First-principles data

Al2 Ir1 Pt1 [P4/mmm] | DFT-r2SCAN | ρ 13.18 g/cm³ | energy above the convex hull of competing phases 72 meV per atom | cohesion energy 6.00 eV per atom | density of states at the Fermi energy 0.18 per eV per atom
Ag1 Cs2 S4 Ta1 [Fddd] | r2SCAN+rVV10 | shear elastic modulus 8 GPa | Young's modulus 20 GPa
Be1 K2 Na2 P2 [R3̄m] | HSEsol | heat of formation -0.4 eV per atom
Al1 B1 Mg1 O4 [Pnma] | DFT-r2SCAN | heat of formation -3.0 eV per atom
Ca2ScCAs [Pnma] | r2SCAN+rVV10 | magnetic moment 0.0 μB/atom
BaBe2Se3 [Cmcm] | DFT-r2SCAN | heat of formation -1.4 eV per atom
TiTcS2Br2 [Imm2] | DFT-r2SCAN | heat of formation -1.2 eV per atom
Cr2 F15 Lu3 [R3̄m] | the learned potential PET-OMATPES, at its own relaxed structure and not DFT's | MLIP-optimized volume 16.48 A^3/atom | formation energy (MLIP relaxation, no DFT) -3.928 eV per atom | energy above the hull after geometry optimization with a machine-learning force field alone 44 meV per atom